Simulation summary

Calculations on Pb<sub>2</sub>RbCsBr<sub>6</sub> [P4/mmm, No. 123] with MACE-MPA-0+D3(BJ) (machine-learned potential) yield a formation energy of -1.52 eV per atom.

With DFT (LDA), we obtain for ordered Cs<sub>0.5</sub>Na<sub>0.5</sub>F [P4/mmm, No. 123] a formation energy of -2.63 eV per atom.

Calculations on Zr<sub>3</sub>O [R-3c, No. 167] with DFT-PBE yield a formation energy of -1.40 eV per atom.

With DFT-PBE, we obtain for NbTi<sub>2</sub>ZrN<sub>4</sub> [Cmmm, No. 65] a formation energy of -1.57 eV per atom.

Calculations on InGaPSb [Ima2] with DFT-PBE yield a formation energy of -0.15 eV per atom.

With optB88-vdW, we obtain for Ni<sub>2</sub>CoMn [F-43m, No. 216] (remark: doubtful: it includes the strain energy of another functional's geometry) a formation energy of 0.08 eV per atom.

Calculations on Mn<sub>2</sub>SbPb [P-6m2, No. 187] with PET-OMat-S (machine-learned potential) yield a formation energy of 0.17 eV per atom.

Calculations on InB<sub>7</sub>P<sub>8</sub> [Pmm2, No. 25] with rev-vdW-DF2 yield a formation energy of 0.31 eV per atom.

Calculations on InAgAu [R3m, No. 160] with DFT (r2SCAN) yield a formation energy of -0.02 eV per atom.

When HgPd (P4/mmm) is measured, the formation enthalpy is -11.3 kcal/mol. Calculations on potarite (HgPd) with DFT-PBE yield a formation energy of -0.15 eV per atom.

In experiments on InN (P63mc), the formation enthalpy is -17 kJ/mol, or -0.09 eV/atom. Calculations on rock-salt InN [Fm-3m, No. 225] with MACE-MPA-0 (machine-learned potential) yield a formation energy of 0.25 eV per atom.

With MACE-MPA-0 (machine-learned potential), we obtain for ordered Ga<sub>0.5</sub>Al<sub>0.5</sub>Bi [Pmc2<sub>1</sub>, No. 26] a formation energy of 0.04 eV per atom.

In experiments on AlCsH4 (phase not stated), the formation enthalpy is -165 kJ/mol, or -0.285 eV/atom (298 K). With DFT (LDA), we obtain for AlCsH<sub>4</sub> [Cmc2<sub>1</sub>, No. 36] (remark: doubtful: it includes the strain energy of another functional's geometry) a formation energy of -0.27 eV per atom.

Calculations on RbTe2Se6 [R-3m] with DFT (LDA) yield a formation energy of 0.00 eV per atom.

With DFT-PBE, we obtain for LaTi2BiO6 [Cm] (remark: doubtful: it includes the strain energy of another functional's geometry) a formation energy of -2.68 eV per atom.

Calculations on ordered InSb<sub>0.25</sub>As<sub>0.75</sub> [P-43m, No. 215] with DFT-PBE yield a formation energy of -0.19 eV per atom.

With PET-OMAD-S (machine-learned potential), we obtain for ordered Al<sub>0.5</sub>In<sub>0.5</sub>N [P4/mmm, No. 123] a formation energy of -0.35 eV per atom.

With PET-OMat-S (machine-learned potential), we obtain for ordered W<sub>0.75</sub>Mo<sub>0.25</sub>S<sub>2</sub> [Pm, No. 6] (remark: doubtful: it includes the strain energy of another functional's geometry) a formation energy of -0.63 eV per atom.

With DFT (r2SCAN), we obtain for TiZr<sub>2</sub>NbSi<sub>8</sub> [Amm2, No. 38] a formation energy of -0.55 eV per atom.

Calculations on NbTaO<sub>5</sub> [Pmc2<sub>1</sub>, No. 26] with DFT (LDA) yield a formation energy of -3.02 eV per atom.

With PET-OMat-S (machine-learned potential), we obtain for InBN<sub>2</sub> [Pmmn, No. 59] (remark: doubtful: it includes the strain energy of another functional's geometry) a formation energy of -0.02 eV per atom.

Calculations on Sb<sub>2</sub>Se<sub>2</sub>Te [R-3m, No. 166] with r2SCAN+rVV10 yield a formation energy of -0.19 eV per atom.

Calculations on Al<sub>2</sub>FeLuO<sub>6</sub> [R32, No. 155] with DFT-PBE (remark: not the ground state) yield a formation energy of -2.61 eV per atom.

Calculations on WHfO<sub>5</sub> [Pmn2<sub>1</sub>, No. 31] with PW91 (remark: doubtful: it includes the strain energy of another functional's geometry) yield a formation energy of -2.66 eV per atom.